Simulation summary

Formula & Symmetry & System & Theory & Volume [Å³ per atom] \\
\hline
Zn3SeTe2 & C2221, orthorhombic & - & PBEsol & 25.8 \\
ordered InSe0.5S0.5 & P-3m1, trigonal & P3m1-ordered, unlike-pair fraction 0% & r2SCAN+D3(BJ)-ATM & 28.2 \\
Bi4Mn2MgCa & Pmm2, orthorhombic & at p = 6 GPa & PET-OMat-S (machine-learned potential) & 23.1 \\
Ni3CoSi2 & P21/m, monoclinic & - & LDA & 10.3 \\
V4Mn3CaO12 & Im-3, cubic & - & MACE-MPA-0 (machine-learned potential) & 10.7 \\
SnTiTe4 & P3m1, trigonal & at p = 1.5 GPa & LDA & 26.9 \\
WMo3S4Se4 & Pm & -2% biaxial strain in the (001) plane & PBE+D3(BJ) & 18.0 \\
ordered In0.5Ga1.5O3 & R3, rhombohedral & (0001) in-plane biaxial strain of -1.6% & PET-OMAD-S (machine-learned potential) & 10.2 \\